Computed values

* CaPdCd (Pnma, no. 62), neutral Pd on the Cd site, 24-atom cell: DFT (r2SCAN) density of states within about 0.4 eV of the Fermi level 0.383 states/eV per atom
* Ti4AuSiN2 (P-6m2), In substituting for Si, 1 in 4: r2SCAN-L density of states within about 0.4 eV of the Fermi level 0.501 states/eV per atom
* NbPtCu$_4$ (F$\bar{4}$3m, no. 216), substitutional Au on the Cu site, 1 in 16: DFT-PBEsol density of states within about 0.4 eV of the Fermi level 0.501 states/eV per atom
* V2ZnN (R-3m), neutral N vacancy, 28-atom cell: DFT-PBEsol density of states within about 0.4 eV of the Fermi level 0.683 states/eV per atom
* HfTa$_2$MoC$_4$ (I$\bar{4}$m2, no. 119), neutral Hf vacancy, 32-atom cell: rMS-RPBEl density of states within about 0.4 eV of the Fermi level 0.249 states/eV per atom
* Sn3Ge2Si7 (Cm), neutral Sn vacancy (next to 1 Ge, 1 Si and 2 Sn), 36-atom cell: AM05 density of states within about 0.4 eV of the Fermi level 0.139 states/eV per atom
* ZrPtIn (F-43m), neutral In vacancy, 24-atom cell: PBEsol+SOC density of states within about 0.4 eV of the Fermi level 1.068 states/eV per atom
* Ba2Nb5O9 (P4/mmm), Hf substituting for Nb (4-fold site), 20% Hf: DFT-PBEsol density of states within about 0.4 eV of the Fermi level 0.279 states/eV per atom
* SnSi15 (P3m1), neutral Si vacancy (site 8 of 15), 64-atom cell: DFT (r2SCAN) density of states within about 0.4 eV of the Fermi level 0.088 states/eV per atom
* Sr$_2$HfAlO$_6$ (Fm$\bar{3}$m, no. 225): hybrid DFT (HSE06) density of states within about 0.4 eV of the Fermi level 0.379 states/eV per atom
* La14InAl (P4/mmm): vdW-DF-cx density of states within about 0.4 eV of the Fermi level 1.397 states/eV per atom
* Ti6RhCu (Fmmm): hybrid DFT (HSE06) density of states within about 0.4 eV of the Fermi level 0.661 states/eV per atom
* Mg14ZnSi (P-6m2): vdW-DF2 density of states within about 0.4 eV of the Fermi level 0.407 states/eV per atom
* RhCoAl$_2$ (Fm$\bar{3}$m, no. 225): mBEEF density of states within about 0.4 eV of the Fermi level 0.375 states/eV per atom
* NbPdGe (Pnma): r2SCAN+SOC density of states within about 0.4 eV of the Fermi level 0.543 states/eV per atom
* TiCu$_2$Al (Fm$\bar{3}$m, no. 225), substitutional vanadium on the Ti site, 12.5% V: DFT-PBEsol density of states within about 0.4 eV of the Fermi level 0.523 states/eV per atom, spin polarisation near the Fermi level 11.96 %, net spin moment of the cell 1.021 μB, largest spin moment on one atom 1.044 μB
* In$_2$Al (Fddd, no. 70), neutral Al on the In site (13-fold site), 36-atom cell: DFT-PBEsol density of states within about 0.4 eV of the Fermi level 0.449 states/eV per atom
* Mg$_3$Zr$_2$ (R$\bar{3}$m, no. 166), substitutional Ti on the Zr site, 1 in 14: TM density of states within about 0.4 eV of the Fermi level 0.776 states/eV per atom
* Zr$_2$NiSi$_2$ (C2/m, no. 12): LDA (VWN) density of states within about 0.4 eV of the Fermi level 0.555 states/eV per atom
* Ba3SrMg8 (P3m1), neutral Sr-on-Ba antisite (next to 3 Ba, 12 Mg and 1 Sr), 36-atom cell: hybrid DFT (HSE06) density of states within about 0.4 eV of the Fermi level 0.667 states/eV per atom
* HfTi$_2$N$_3$ (P4/nmm, no. 129): DFT-PBEsol density of states within about 0.4 eV of the Fermi level 0.386 states/eV per atom
* B1 indium arsenide: mBEEF density of states within about 0.4 eV of the Fermi level 0.547 states/eV per atom
* CaNbIr$_2$Zn (F222, no. 22): DFT (r2SCAN) density of states within about 0.4 eV of the Fermi level 0.492 states/eV per atom
* TiMo$_3$Se$_8$ (Pmm2, no. 25): DFT (r2SCAN) density of states within about 0.4 eV of the Fermi level 0.327 states/eV per atom
* BaMg$_2$Ag$_2$Ga$_2$ (R$\bar{3}$m, no. 166), substitutional Zn on the Ga site, 1 in 8: r2SCAN+D3(BJ) density of states within about 0.4 eV of the Fermi level 0.494 states/eV per atom
* PtPd$_2$Au (C2/m, no. 12), substitutional In on the Au site, 1 in 9: r2SCAN+SOC density of states within about 0.4 eV of the Fermi level 1.095 states/eV per atom
* CrGeO$_4$ (I4$_1$md, no. 109), neutral O vacancy (next to 2 Cr and 1 Ge), 36-atom cell: DFT (r2SCAN) density of states within about 0.4 eV of the Fermi level 0.198 states/eV per atom, spin polarisation near the Fermi level 100 %, net spin moment of the cell 14 μB, largest spin moment on one atom 2.124 μB
* La$_2$Ir$_4$InGa$_3$ (P$\bar{4}$m2, no. 115), substitutional Pb on the In site, 1 in 4: hybrid DFT (HSE06) density of states within about 0.4 eV of the Fermi level 0.365 states/eV per atom
* Nb$_2$WCo$_9$ (P4/mmm, no. 123): SG4 density of states within about 0.4 eV of the Fermi level 0.974 states/eV per atom
* CuAuSn (I4/mmm, no. 139), substitutional Li on the Cu site, 1 in 10: DFT-PBEsol density of states within about 0.4 eV of the Fermi level 0.299 states/eV per atom
* Ru$_5$PdGa$_6$ (C2/m, no. 12), substitutional Zn on the Ga site (next to 6 Ga, 1 Pd and 7 Ru), 1 in 12: DFT-PBEsol density of states within about 0.4 eV of the Fermi level 0.695 states/eV per atom
* Mg3Ga13 (Amm2), Zn substituting for Ga (site 3 of 7), 1 in 26: SOGGA11 density of states within about 0.4 eV of the Fermi level 0.361 states/eV per atom